With CCSD(T) with measured sublimation enthalpies, we obtain for the reaction Ir(MeCp)(cod)(g) + 14 NH3(g) → Ir(s) + 14 HCN(g) + 47/2 H2(g) (cod: 1,5-cyclooctadiene) a reaction enthalpy at 298 K of 24.10 eV. With harmonic transition-state theory on optB88-vdW//rev-vdW-DF2, we obtain for the surface reaction Al(CH3CH(CH2)CH3)(C5H5)* → Al(CH3CH(CH2)CH3)* + C5H5* on CoAl(110) (Al/Co termination) (remark: the same calculation in rev-vdW-DF2 missed its lab check on barriers; the program warned about an electronic state) a log10 of the forward rate constant in s⁻¹ (200 °C) of 9.4, a log10 of the forward rate constant in s⁻¹ (300 °C) of 10.1 and a log10 of the forward rate constant in s⁻¹ (400 °C) of 10.6. Calculations on gaseous Cr(PF3)⁺ (sextet, cation of: (trifluorophosphine)chromium) with ωB97X-D3(BJ) yield a Hirshfeld charge on the Cr atom of 0.70 e, a Hirshfeld charge on the trifluorophosphine ligand of 0.30 e, a Hirshfeld spin population on the Cr atom of 4.88 and a Hirshfeld spin population on the trifluorophosphine ligand of 0.12. With DFT (r2SCAN), we obtain for an O atom (bonded to 1 In and 2 Ga; 2.96 Å from the defect) at an O vacancy (charge 0; the missing O was bonded to 3 Ga; nearest metals Ga at 1.4 Å, Ga at 1.6 Å, Ga at 2.1 Å, Ga at 2.8 Å and Ga at 3.4 Å) in amorphous In-Ga-Zn oxide (In:Ga:Zn = 1:4:1) (remark: not checked against measurements; a learned potential made the glass; with the core hole its sign may differ) an initial-state O 1s binding-energy shift (relative to its element's mean in the defect-free film) of 0.04 eV and an initial-state O 1s binding-energy shift (relative to the same atom without the defect) of 0.12 eV. Calculations on H_i in low-density a-InGaZnO4 (ρ = 5.24 g/cm³) (168-atom sample no. 8, Fermi level at the conduction band minimum, against ½H2) with hybrid DFT (HSE06) (remark: a learned potential made the glass; the activation energy is too high, to judge by measurements) yield a lowest formation energy plus long-range migration barrier (charge +1) of 0.53 eV. Calculations on the P interstitial in scandium trialuminide (Al3Sc) in Pm-3m with PBEsol + defect scattering theory (remark: not checked against measurements; a host atom left its site as it relaxed) yield a residual resistivity in the dilute limit of 16.2 μΩ cm per at.%. With RPBE ΔSCF on r2SCAN+rVV10 geometries, we obtain for a Cr atom (in C4CrO4; bonded to 4 C, and to 3 Ru of the surface) of reacted Cr(CO)6 (split into C4CrO4 (on Ru) and 2 × CO (on Ru)) on clean Ru(0001) surface (coverage 0.99 per nm²) (remark: not checked against measurements; other products may be lower; less sure for a transition metal in a compound) a core-level Cr 2p3/2 binding-energy shift (relative to Cr bonded to 6 C in gaseous Cr(CO)6, after adding the adsorbate-free surface's work function) of -2.98 eV. Calculations on the band of the C-H stretch of CH2 bonded to C and N (the higher in wavenumber of 2 such; one mode per cell) at the reacting site after the step Ge-H* + Hf(NEtMe)4 → Ge-Hf(NEtMe)3* + HNEtMe on H-terminated Ge(100)-(2×1) (one H per dimer atom) (1.3 nm² cell) with rev-vdW-DF2 (remark: the product may have lower forms) yield a mean length of the stretching bonds of 1.104 Å. With DFT (LDA), we obtain for polar orthorhombic (Pca21) ZrO2 with Ge on 6.25% of the cation sites and uncompensated vacancies on 1.56% of the O sites (stress-free, one quasi-random Zr30Ge2O63 cell, single domain, axis 1 the long one and 3 along the polarization as counted from fluorite) (remark: not checked against measurements) an elastic constant C11 of 360 GPa, an elastic constant C22 of 363 GPa, an elastic constant C33 of 358 GPa, an elastic constant C23 of 126 GPa, an elastic constant C13 of 117 GPa and an elastic constant C12 of 144 GPa. With CCSD(T)//ωB97X-D3(BJ), we obtain for electron-impact ion-pair formation from gas-phase SiOI giving SiO⁺ and I⁻ (remark: not checked against measurements) a thermochemical threshold energy at 0 K of 9.04 eV. Calculations on a substrate-free ZrO2 film with a thickness of 2 cation layers, cut parallel to the (100) plane of the polar Pca21 crystal (polar axis c, with 2 × (O replaced by 2 F) on each face per 26 Å² cell) with r2SCAN+rVV10 (remark: not checked against measurements) yield a mean bond length in cation layer 1 (counted from the surface, mean of both faces) of 2.101 Å. With scalar-relativistic ωB97M-V, we obtain for a free pair of neutral antimony and iridium atoms (lowest electronic state found, head-on collision, by centre-of-mass energy) (remark: not checked against measurements) a distance of closest approach (at 1000 eV) of 0.757 Å and a distance of closest approach (at 3000 eV) of 0.558 Å. Calculations on CrB-type ZrAl with rev-vdW-DF2 yield a harmonic enthalpy of formation at 298 K of -0.469 eV/atom. With CCSD(T)//ωB97X-D3(BJ), we obtain for the gas-phase dissociative ionization e⁻ + LaMe3 → LaMe2 + CH3⁺ + 2 e⁻ (remark: not checked against measurements) a thermochemical threshold energy at 0 K of 12.51 eV. Calculations on the removal of one surface atom as MoF6(g) on monolayer MoS2, after replacing 11.5 S per nm² by F (1.40 nm² cell) with RPBE//r2SCAN+rVV10 (remark: not checked against measurements; an upper bound) yield a removal energy (at the easiest site found, with any ligands taken from the surface) of 9.06 eV. With r2SCAN-D4//PBE0-D3(BJ), we obtain for the gas-phase reaction BH3(NH2Me) → BH3 + MeNH2 (remark: this method missed its lab check) a bond dissociation enthalpy at 298 K of 149.5 kJ/mol. Calculations on Mo(C6H6)2 adsorbed on bare Cu(111) (coverage 1.14 per nm², intact) with vdW-DF2 (remark: the same calculation in r2SCAN+rVV10 missed its lab check) yield an adsorption energy (negative if bound) of -0.70 eV. Calculations on w-GaN:B with B at 8.33% of cation sites ((0001) film at +1% biaxial strain, one quasi-random Ga44B4N48 cell) with r2SCAN+rVV10 (remark: not checked against measurements) yield a static permittivity perpendicular to c (at fixed strain) of 10.10 and a static permittivity along c (at fixed strain) of 10.97. With r2SCAN + one-dimensional multiphonon theory with HSE06 coupling, we obtain for a complex of an O vacancy defect and an O vacancy defect in beta-gallium oxide in C2/m (on the O site with 3 Ga neighbours at a mean 1.91 Å and the O site with 3 Ga neighbours at a mean 1.87 Å, net spin 1 μB at charge +3 and 0 μB at charge +2, in a metastable form at charge +3) (remark: one charge is never the lowest (negative U); the pair isn't bound at some charges; one charge would lose its carrier to a band; from an extrapolated curve; other routes probably dominate; such values missed their lab check badly, and real capture can be far faster) a direct multiphonon capture cross-section at 300 K (electron capture at charge +3) of 2.7e-18 cm². With ωB97M-V/SMD//B3LYP-D4, we obtain for the aqueous cleavage of the Si-Si bond of SiH(OH)-Si on an edge of a ten-atom cage cut from silicon and capped with H, as on a (100) face (a cluster model of silicon) by water (3 further explicit waters, in pure water, direct path with no adduct) (remark: this method missed its lab check; the change with temperature is unreliable) a Gibbs energy barrier at 80 °C (largest rise from the reactants or any minimum reached first) of 88.7 kJ/mol, a log10 of the Eyring rate per bond in s⁻¹ (80 °C, in pure water) of -0.3, a Gibbs energy barrier at 160 °C (largest rise from the reactants or any minimum reached first) of 103.2 kJ/mol and a log10 of the Eyring rate per bond in s⁻¹ (160 °C, in pure water) of 0.5. With HSE06 on r2SCAN geometries, we obtain for an O atom (bonded to 3 In; 1.53 Å from the defect) at interstitial H (charge -1; as a hydroxyl; nearest metals In at 2.5 Å, In at 2.6 Å, In at 2.6 Å, In at 2.7 Å and In at 3.0 Å) in amorphous InZnO_x (In/Zn = 5/1) (remark: such values missed their lab check; a learned potential made the glass; it may ionize in a larger cell; metals trap two of the electrons, and in HSE06 such forms are almost never as stable as charge +1; includes a lasting rearrangement of the glass) a quadrupole coupling C_Q of ¹⁷O of 3.34 MHz. Calculations on the reaction AlH2(hfac)* → AlH2* + hfac* on Al-terminated θ-CuAl2(001) (hfac: hexafluoroacetylacetonate) with harmonic transition-state theory on r2SCAN+rVV10//rev-vdW-DF2 (remark: the same calculation in rev-vdW-DF2 missed its lab check on barriers; DFT didn't follow the whole path) yield a log10 of the forward rate constant in s⁻¹ (200 °C) of 3.6, a log10 of the forward rate constant in s⁻¹ (300 °C) of 5.2, a log10 of the forward rate constant in s⁻¹ (400 °C) of 6.4 and a log10 of the reaction probability per collision from the gas (300 °C) of 0.0. With PBEsol ΔSCF on r2SCAN+rVV10 geometries, we obtain for a C atom (bonded to 2 N, and to Si of the surface) of intact adsorbed 1,3-dimethylimidazol-2-ylidene on dehydrated amorphous SiO2 with strained, exposed Si sites and 1.4 free OH/nm² (coverage 0.69 per nm²) (remark: its lab check passed, but had no case like this; one small patch, and a learned potential made the glass; the surface is metastable, as it has a lower form) a core-level C 1s binding energy (from the vacuum level of the adsorbate-free surface, calibrated to one measured line) of 292.41 eV. With B3LYP-D4/C-PCM, we obtain for the first intermediate in the aqueous cleavage of the Ge-O bond of GeCl(OH)2-OGeH3 (a cluster model of GeO2) by acid hydrolysis with H3O⁺ (3 further explicit waters, etchant at 1 mol/L, associative path; at this point: adduct) a Ge-O distance (bond to the leaving group) of 1.851 Å.